Simulation summary

- NbW (space group P4/nmm, no. 129), V_W^0 center, periodic cell with 32 atoms: HSE06 hybrid DFT density of states within about 0.4 eV of the Fermi level 0.617 states/eV per atom
- Co4NiSi9W (space group R3m, no. 160), V_Co^0 center (site 1 of 4), periodic cell with 45 atoms: OFR2 density of states within about 0.4 eV of the Fermi level 0.332 states/eV per atom